compound, space group, theory, formation energy [eV per atom]
Ce2H2I3Cl, P3m1, r2SCAN+rVV10, -1.58
AgCrSnCl6, P312, r2SCAN+U+rVV10, -1.09
Bi2OSe2, Ibam, r2SCAN, -0.64
Ca2Cu3AgGa4, P-4m2, r2SCAN, -0.32
BaSr3Pt, Cmc21, r2SCAN+rVV10, -0.43
YCu4Zn, F-43m, r2SCAN, -0.23
Ba6AsTe2I3, C2/m, r2SCAN+rVV10, -1.84
ReC2O2I2, R-3, r2SCAN+rVV10, -0.54
Sc6Zn5In, Immm, r2SCAN, -0.43
Rb2MnAlSe4, Fddd, r2SCAN+rVV10, -1.16
TaMnNi, Imma, r2SCAN, -0.18
Tl3Bi2NpSe6, C2/m, r2SCAN+rVV10, -0.79
ordered LaSn0.5Ge0.5, P21/m, r2SCAN, -0.91
EuNpO4(OH)·H2O, P-1, r2SCAN, -2.28
NaSb3O4Br2, Amm2, r2SCAN, -1.39
Zr4CuO2, Cmcm, r2SCAN, -1.70